Simulation summary

When CaSrSi [Pnma, No. 62] (at 600 kelvin) is calculated with r²SCAN, the lattice thermal conductivity κ<sub>L</sub> is 1.3 W m-1 K-1, the isotopically pure lattice thermal conductivity is 1.3 W m-1 K-1, the lattice thermal conductivity of a polycrystal with 100 nm grains is 1.0 W m-1 K-1, the phonon thermal diffusivity is 0.93 mm²/s, the C<sub>V</sub> is 1.35 MJ/(m³ K) and the heat-capacity-weighted anharmonic phonon linewidth as a percentage of frequency is 3.8. When CrAl<sub>2</sub>GaS<sub>6</sub> [C2/c, No. 15] (at 300 kelvin) is calculated with r²SCAN, the lattice thermal conductivity κ<sub>L</sub> is 4.7 W m-1 K-1, the isotopically pure lattice thermal conductivity is 4.7 W m-1 K-1, the lattice thermal conductivity of a polycrystal with 100 nm grains is 2.6 W m-1 K-1, the phonon thermal diffusivity is 2.5 mm²/s, the C<sub>V</sub> is 1.88 MJ/(m³ K) and the heat-capacity-weighted anharmonic phonon linewidth as a percentage of frequency is 2.0. We ran r²SCAN on LiSrC3O3N3 [C2/c] (at 600 K) and found that its lattice thermal conductivity κ<sub>L</sub> in the a direction is 1.5 W m-1 K-1, its κ<sub>L</sub>,b is 1.3 W m-1 K-1 and its κ<sub>lat</sub> (c axis) is 0.92 W m-1 K-1. When magnesium manganite [I4<sub>1</sub>/a, No. 88] (at 600 kelvin) is calculated with r2SCAN+U, the lattice thermal conductivity κ<sub>L</sub> is 7.5 W m-1 K-1, the isotopically pure lattice thermal conductivity is 7.5 W m-1 K-1, the lattice thermal conductivity of a polycrystal with 100 nm grains is 5.4 W m-1 K-1, the phonon thermal diffusivity is 2.1 mm²/s, the C<sub>V</sub> is 3.54 MJ/(m³ K) and the heat-capacity-weighted anharmonic phonon linewidth as a percentage of frequency is 2.8. When titanium trichloride [C2/c, No. 15] (at 600 kelvin) is calculated with r2SCAN+U+rVV10, the lattice thermal conductivity κ<sub>L</sub> is 1.4 W m-1 K-1, the isotopically pure lattice thermal conductivity is 1.4 W m-1 K-1, the lattice thermal conductivity of a polycrystal with 100 nm grains is 1.3 W m-1 K-1, the phonon thermal diffusivity is 0.83 mm²/s, the C<sub>V</sub> is 1.67 MJ/(m³ K) and the heat-capacity-weighted anharmonic phonon linewidth as a percentage of frequency is 5.0. We ran r²SCAN on GaAgSeS [I2<sub>1</sub>2<sub>1</sub>2<sub>1</sub>, No. 24] (at 300 kelvin) and found that its lattice thermal conductivity κ<sub>L</sub> in the a direction is 0.60 W m-1 K-1, its κ<sub>L</sub>,b is 0.64 W m-1 K-1 and its κ<sub>lat</sub> (c axis) is 0.55 W m-1 K-1. When CaSr<sub>2</sub>O<sub>3</sub> [P-3m1, No. 164] (at 300 kelvin) is calculated with r²SCAN, the lattice thermal conductivity κ<sub>L</sub> in the a direction is 7.6 W m-1 K-1, the κ<sub>L</sub>,b is 7.6 W m-1 K-1 and the κ<sub>lat</sub> (c axis) is 7.5 W m-1 K-1. When Cu3NbTe2Se2 [Cmm2] (at 600 K) is calculated with r2SCAN+rVV10, the lattice thermal conductivity κ<sub>L</sub> is 2.5 W m-1 K-1, the isotopically pure lattice thermal conductivity is 2.5 W m-1 K-1, the lattice thermal conductivity of a polycrystal with 100 nm grains is 1.6 W m-1 K-1, the phonon thermal diffusivity is 1.5 mm²/s, the C<sub>V</sub> is 1.71 MJ/(m³ K) and the heat-capacity-weighted anharmonic phonon linewidth as a percentage of frequency is 3.5.